Calculated properties

When monoclinic BiMnF₅ [C2/c] is calculated with r²SCAN+U, the mean electron mass is 1.10 electron masses.
We ran r2SCAN on rhombohedral Cs₂NaAu₃F₁₂ [R-3] and found that its mean electron mass is 31.00 electron masses.
When orthorhombic KCaAlTe₃ [Cmcm] is calculated with r²SCAN+rVV10, the mean electron mass is 0.34 electron masses.
We ran r2SCAN on Ba3PbTa2O9 [P-3m1] and found that its mean electron mass is 3.80 electron masses.